{"compound": "TaI2Cl2", "space_group": "Immm", "system": "Se_Cl defect, in equilibrium with the phases into which the crystal would decompose", "method": "r2SCAN+rVV10 with HSE06 band edges", "formation energy (E_F = E_g/2) [eV]": 1.46}
{"compound": "Sc3GaTe6", "space_group": "Cmc2_1", "system": "v_Sc defect, site 8b at 0.18 0.4 0.11, in the growth that favours it most", "method": "r2SCAN+rVV10 with HSE06 band edges", "formation energy (E_F = E_g/2) [eV]": 0.58}
{"compound": "ScAlCO", "space_group": "R-3m", "system": "(0001) surface, ending in half a plane of Sc over O", "method": "r²SCAN", "surface formation energy [J m⁻²]": 2.67}
{"compound": "Cd3ZnS4", "space_group": "P-43m", "system": "Zn_Cd defect, in the growth that favours it most", "method": "r2SCAN with HSE06 band edges", "E_f(q = +2, E_F = E_VBM) [eV]": 0.62, "E_f(q = 0, E_F = E_VBM) [eV]": 0.06}